Calculated properties

## bare W(110), reaction C4H10N* + H2 → BuNH2 + H* at a full inhibitor layer of butylamine (bound by BuNH2 → C4H10N* + ½ H2; 6.1 per nm²), 1.48 nm² cell
rev-vdW-DF2//r2SCAN+rVV10 results
remark: r2SCAN+rVV10 missed its lab check on layers' densities and losses; a higher saddle may lie on the way
transition-state energy relative to the separated reactants: 0.51 eV
highest energy barrier from a minimum lying on the path itself: 1.79 eV